First-principles data

Crystal, Symmetry, Case, Functional, Remark, Result
NbW3, Immm, -, OFR2, -, theoretical band gap 0.00 eV
Sc4SnC2Se, P-6m2, "neutral carbon vacancy (V_{C}), vs. pure elements, 32 atoms/cell", DFT (PBEsol), -, formation energy 1.55 eV
RhPtCuAl, F-43m, -, TM, -, density of states within about 0.4 eV of the Fermi level 0.421 states/eV per atom
TaIrCo4, F-43m, "zinc on the cobalt site (Zn_{Co}), 1 of 16 replaced", r2SCAN meta-GGA, -, density of states within about 0.4 eV of the Fermi level 0.908 states/eV per atom; spin polarisation near the Fermi level -55.72 %; net spin moment of the cell 27.14 μB; largest spin moment on one atom 1.937 μB
Ga2GeO5, Pnnm, "rhenium on the gallium site (Re_{Ga}) (6-fold site), 1 of 8 replaced", r2SCAN+D3(BJ)-ATM, "doubtful: the moment doesn't fit the electron count, so bands are partly filled on this k-mesh", net spin moment of the cell 2.292 μB; largest spin moment on one atom 1.306 μB
TiNb2C(10-10), P6_3/mmc, t_film = 8.0 Å, r2SCAN meta-GGA, -, surface energy 2.67 J/m2
ZrRh5Al4, -, "(101) surface slab, thickness t ≈ 9 Å (ordered-cell indices), In substitution at the outermost Al sites", HSEsol, -, density of states within about 0.2 eV of the Fermi level 0.343 states/eV per atom
ordered Sc0.75In0.25N, Pmmn, "tin on the scandium site (Sn_{Sc}) (site 2 of 3), 1 of 12 replaced", HSE06 hybrid DFT, -, substitution energy 5.57 eV
TiNi2Al, P63/mmc, -, r2SCAN+SOC, -, density of states within about 0.4 eV of the Fermi level 0.635 states/eV per atom
La2AgF8, C2/m, -, SevenNet-l3i5 (machine-learned potential), -, bulk modulus 33 GPa
MnAuO3, P-1, -, DFT (PBEsol), "not the ground state; doubtful: the moment doesn't fit the electron count, so bands are partly filled on this k-mesh", largest spin moment on one atom 3.107 μB
BaPtBi, P6_3/mmc, -, PET-MAD-S 1.6 (machine-learned potential), -, bulk modulus 52 GPa